{"compound": "(100) Rb₂PdSSe surface", "space_group": "Imm2", "system": "7.4-Å-thick slab", "method": "HSE06", "electron affinity [eV]": 1.90}
{"compound": "HfGeO4", "space_group": "P4/nbm", "system": "(100) surface, 12.7 Å film", "method": "HSE06", "electron affinity [eV]": 3.22}
{"compound": "(100) RbTl₂F₇ surface", "space_group": "Cmmm", "system": "6.9-Å-thick slab", "method": "r²SCAN", "electron affinity [eV]": 6.04}
{"compound": "(112̄0) In₄AlP₄Sb surface", "space_group": "Cm", "system": "8.4-Å-thick slab", "method": "sX-LDA", "electron affinity [eV]": 4.01}
{"compound": "(100) Li₂O surface", "space_group": "P4₂/mnm", "system": "10.7-Å-thick slab", "method": "sX-LDA", "electron affinity [eV]": 1.04}
{"compound": "(010) LaCuO₃ surface", "space_group": "Pbcm", "system": "12.6-Å-thick slab", "method": "HSE06", "electron affinity [eV]": 3.63}
{"compound": "(010) CsTl₄I₅ surface", "space_group": "Immm", "system": "10.6-Å-thick slab", "method": "LDA", "electron affinity [eV]": 2.79}
{"compound": "(112̄0) RbGdO₂ surface", "space_group": "R3̄m", "system": "7.0-Å-thick slab", "method": "r²SCAN", "electron affinity [eV]": 0.96}
{"compound": "AlSiO3", "system": "(10-10) film, about 8 Å thick (on the ordered crystal's own axes), with S for the outermost O", "method": "rVV10", "electron affinity [eV]": 2.80}
{"compound": "(100) YInSe₃ surface", "space_group": "P2₁/m", "system": "20.9-Å-thick slab", "method": "HSE12", "electron affinity [eV]": 3.57}
{"compound": "(010) In₃GaN₂As₂ surface", "space_group": "Cm", "system": "7.7-Å-thick slab", "method": "HISS", "electron affinity [eV]": 4.11}
{"compound": "(101̄0) BaPdO₃ surface", "space_group": "P6₃mc", "system": "4.9-Å-thick slab", "method": "GGA-PBEsol", "electron affinity [eV]": 2.28}
{"compound": "ordered In₀.₅Ga₀.₅Te", "system": "nanosheet", "method": "GGA-PBEsol", "remark": "doubtful", "electron affinity [eV]": 4.02}
{"compound": "NiPSe₃", "space_group": "C2/m", "system": "nanosheet, 2-layer-thick film", "method": "HSE06", "remark": "not the ground state", "electron affinity [eV]": 4.08}
{"compound": "(110) beta-Sr₂GeN₂ surface", "system": "7.3-Å-thick slab", "method": "r²SCAN", "electron affinity [eV]": 1.89}
{"compound": "HfSnO₄", "system": "film, in (001) orientation,, film thickness ~10 Å, plane indexed on the ordered lattice, S replacing the outermost O atoms", "method": "GAM", "electron affinity [eV]": 5.50}